An O atom (of a hydroxyl; neighbours Ga at 1.89 Å (which has 4 O), Zn at 2.03 Å (4 O), Zn at 2.35 Å (3 O); H at 1.002 Å; 1.0 Å from the defect) at interstitial H (charge -1; as a hydroxyl; nearest metals Ga at 2.5 Å, Zn at 2.5 Å, Zn at 2.5 Å, Zn at 2.6 Å and Ga at 2.7 Å) in gallium zinc oxide (amorphous, 2 Ga per 1 Zn) was studied in HSE06 ΔSCF on r2SCAN geometries (remark: a learned potential made the glass; metals trap two of the electrons; includes a lasting rearrangement of the glass; without the cell's charged background, about 0.2 eV higher per unit of positive charge), where its O 1s core-level shift (CLS) from the mean O binding energy in the pristine film equals 1.35 eV.
Within PBEsol (partly with r2SCAN force constants) + T-matrix and Boltzmann transport, V_Sb in zinc-blende AlSb (charge +1, no free-carrier scattering) (remark: the same calculation in r2SCAN missed its lab check on dopants that give free carriers; the defect's scattering is probably a little low; a lower structure may have been missed; this charge state may not be the stable one; rough, as an atom is too loosely held to be harmonic) is found to have a κL at room temperature with 1 × 10¹⁷ defects/cm³ of 40.3 W/(m K), a phonon thermal conductivity at room temperature and a defect density of 1 × 10¹⁸ cm⁻³ of 37.2 W/(m K), a lattice thermal conductivity at room temperature for a defect concentration of 1 × 10¹⁹ cm⁻³ of 25.2 W/(m K) and a κL at room temperature with 1 × 10²⁰ defects/cm³ of 10.4 W/(m K).